Task: estimate the r2SCAN+rVV10 result for the reaction O-SiMe3* + Hf(NEtMe)4 → O-Hf(NEtMe)3* + SiMe3(NEtMe) (inhibitor's displacement; following O-H* + SiMe3(NMe2) → O-SiMe3* + HNMe2; the grafted Si is bonded to one O of the surface) on hydroxylated α-cristobalite SiO2(101) with 4.9 single silanols per nm² (A = 1.63 nm² per surface cell) (remark: not checked against measurements).
Answer: adsorption energy prior to reaction, negative for binding -1.14 eV and E(separated products, best site found) − E(separated reactants) -1.05 eV

Task: estimate the rev-vdW-DF2 result for SiHF2 adsorbed on Si-terminated NbSi2(10-12).
Answer: minimum adsorbate–surface Si–Nb distance 2.62 Å, d_min(Si_ads-Si_surf) 2.83 Å, minimum adsorbate–surface H–Nb distance 1.94 Å, d_max(F-Si) within the adsorbate 1.63 Å and r(Si–H) within the adsorbate 1.64 Å

Q: What does scalar-relativistic r2SCAN give for the Ti + Ga system (two neutral atoms in free space) (lowest electronic state identified)?
A: The energy of the second-lowest electron configuration found relative to the lowest at r = 0.6 Å is 0.18 eV, the energy of the second-lowest electron configuration found relative to the lowest at r = 0.7 Å is 0.78 eV, the energy of the second-lowest electron configuration found relative to the lowest at r = 0.8 Å is 0.51 eV, the energy of the second-lowest electron configuration found relative to the lowest at r = 0.9 Å is 0.27 eV, the energy of the second-lowest electron configuration found relative to the lowest at r = 1 Å is 0.50 eV and the energy of the second-lowest electron configuration found relative to the lowest at r = 1.1 Å is 0.07 eV.

Q: What does r2SCAN-D4/SMD//B3LYP-D4 give for the attack of aqueous F⁻, accompanied by NH4⁺, that breaks the Si–Si bond of the Si cluster model Si(OH)3-SiH3 (extra explicit H2O: 3, etchant: 1 mol/L, preassociated, mechanism: associative, path: alternative to lowest found) (remark: this method missed its lab check)?
A: The Gibbs energy of activation at 25 °C taken as the largest increase from the reactants or any preceding minimum is 58.4 kJ/mol.

Task: estimate the r²SCAN result for an In atom (neighbours O at 2.07, 2.14, 2.15 and 2.22 Å; nearest metal Ga at 3.05 Å; 2.13 Å from the defect) with the most spin in its sphere at an O vacancy (charge +1; the missing O was bonded to 4 In; nearest metals In at 2.1 Å, In at 2.2 Å, In at 2.4 Å, In at 2.5 Å and Ga at 3.4 Å) in amorphous In-Ga oxide (In:Ga = 2:1) (remark: a learned potential made the glass; it may ionize in a larger cell; this form is never the stable one in HSE06).
Answer: s contribution to the local spin moment in the PAW sphere 0.048 electrons, spin-up minus spin-down p occupancy of the atom's PAW sphere 0.029 electrons and n_d↑ − n_d↓ in the atom's PAW sphere 0.006 electrons

Task: estimate the ωB97M-V//ωB97X-D3(BJ) result for the gas-phase ion-pair formation e⁻ + Ge(OH)(Me-amd) → Ge(OH)⁺ + Me-amd⁻ + e⁻ (Me-amd: N,N'-dimethylacetamidinato) (remark: not checked against measurements).
Answer: thermochemical reaction threshold ΔE(0 K) 8.72 eV

Q: What does transition-state theory on rev-vdW-DF2//r2SCAN+rVV10 give for Ge2H6 adsorbed on H-terminated Si0.5Ge0.5(100)-(2×1) (one H per dimer atom) (10 Pa gas pressure, 1.22 nm² cell) (remark: not checked against measurements; one random arrangement of the alloy)?
A: The common logarithm of the fraction of sites occupied by the intact molecule at equilibrium at 250 °C, disregarding reactions is -9.3.

Task: estimate the r2SCAN with semicore states result for an In atom (bonded to 5 O at 2.03 to 2.39 Å) in In-Ga-Zn oxide (amorphous, 2:1:1 metal atomic ratio) (melt-quench model no. 6, without defects) (remark: such values missed their lab check, which had only other elements; a learned potential made the glass).
Answer: C_Q(¹¹⁵In) 198 MHz

Q: What does r2SCAN+rVV10 give for the reaction Mo(PhEt)2 → C16H19Mo* + H* (by C-H scission; Mo(PhEt)2 = bis(ethylbenzene)molybdenum) at a full inhibitor layer of pyridine (bound by pyridine → C5H4N* + ½ H2; 4.6 per nm²) on bare Mo(110) (1.54 nm² cell) (remark: not checked against measurements; a structure isn't fully relaxed)?
A: The transition-state energy relative to the separated reactants is 1.24 eV, the shift of the transition-state energy by the inhibitor, inhibited less uninhibited surface, each at its best site is 4.77 eV and the final-state energy with products adsorbed, relative to reactants at infinite separation is 0.60 eV.

Task: estimate the DD-PBE0 + transition-state theory with r2SCAN prefactors result for oxygen vacancy in amorphous indium–zinc oxide (In:Zn atomic ratio 1:5) (mean across samples) (remark: a learned potential made the glass; not checked against measurements).
Answer: log10 of the effective defect diffusivity in cm²/s at 100 °C, Fermi level at the conduction band minimum, including trapping at charge 0 -20.3, log10 of the effective defect diffusivity in cm²/s at 200 °C, Fermi level at the conduction band minimum, including trapping at charge 0 -16.2, log10 of the effective defect diffusivity in cm²/s at 300 °C, Fermi level at the conduction band minimum, including trapping at charge 0 -13.5 and log10 of the effective defect diffusivity in cm²/s at 400 °C, Fermi level at the conduction band minimum, including trapping at charge 0 -11.6

Task: estimate the r2SCAN+rVV10 result for scandium-doped Hf0.5Zr0.5O2, monoclinic P21/c polymorph, 6.25% cation-site substitution, 1.56% of O sites vacant as compensation (epitaxial constraint: polar phase (001), biaxial strain +1%, orientation of lowest energy for this phase, 1 SQS, Hf15Zr15Sc2O63) (remark: not checked against measurements).
Answer: calculated energy band gap (counting any defect levels) 3.95 eV

Task: estimate the LAK on r2SCAN geometries result for an In atom (bonded to 5 O; 3.32 Å from the defect) at interstitial H (charge -1; as H on metal; nearest metals Zn at 1.7 Å, In at 2.2 Å, In at 2.2 Å, Ga at 2.9 Å and In at 3.3 Å) in amorphous InGaZnO4 of low density (4.75 g/cm³) (remark: such values missed their lab check, which had only other elements; a learned potential made the glass; usually not the lowest form at this charge; includes a lasting rearrangement of the glass).
Answer: C_Q(¹¹⁵In) -171 MHz